Simulation summary

KNa2SbS2Se2 (space group Fmm2) / HSE / calculated energy gap 2.75 eV
CsHF (space group #12), under 4.5 GPa pressure / SOGGA / cell volume per atom 17.5 Å³/atom
Hg3ZnTe4 (space group #121) / Stillinger-Weber (force field) / arithmetic mean of the Voigt and Reuss shear moduli 15.68 GPa / Young's modulus (Voigt–Reuss–Hill average) 42.12 GPa / elastic stiffness constant C11 60.61 GPa / elastic stiffness constant C12 36.59 GPa / elastic stiffness constant C13 36.78 GPa / elastic stiffness constant C33 60.60 GPa
In2GaAlAs2P2 (space group #8) / SOGGA11 / cell volume per atom 24.4 Å³/atom